Simulation summary

Calculations on GeCl₄ adsorbed on the clean W(110) surface (coverage 0.88 per nm², reacted: split into GeCl (on W) and 3 × Cl (on W), 3 Ge-Cl bonds opened) with vdW-DF2 yield a d_min(Ge_ads-W_surf) of 2.54 angstrom.